Task: estimate the PET-OMat-S (machine-learned potential) result for tetragonal HfN$_{2}$Nb$_{3}$ [P4mm].
Answer: bulk modulus K 207 GPa

Task: estimate the r²SCAN result for Fr2TiH6 [P-3m1].
Answer: bulk modulus K 13 GPa

Q: What does PET-OMat-S (machine-learned potential) give for monoclinic Ge$_{2}$IrNi [P2$_{1}$/m]?
A: The bulk modulus K is 151 GPa.

Task: estimate the SevenNet-l3i5 (machine-learned potential) result for triclinic B$_{4}$TaV$_{3}$ [P$\bar{1}$].
Answer: bulk modulus K 263 GPa